Calculated properties

Task: estimate the HSE06 result for Tl replacing In (Tl_In) (site 2 of 2) in Y₁₂In₃Al (space group P4/mmm) (1 in every 6 substituted) (remark: doubtful: it includes the strain energy of another functional's geometry).
Answer: energy of substitution 0.34 eV

Q: What does PBEsol give for Pd replacing Al (Pd_Al) (4-fold site) in brownmillerite-type Ca₂Al₂O₅ (1 in every 8 substituted)?
A: The energy of substitution is 8.53 eV.

Q: What does HSE06 give for Sb replacing Sn (Sb_Sn) in In₂SnTeO₈ (space group Cmmm) (1 in every 4 substituted) (remark: doubtful: it includes the strain energy of another functional's geometry)?
A: The energy of substitution is 1.46 eV.

Task: estimate the LDA result for Pb substituting for Cu in CuH6N2Br (space group C2/c) (1 in 4) (remark: doubtful: it includes the strain energy of another functional's geometry).
Answer: energy of substitution 1.10 eV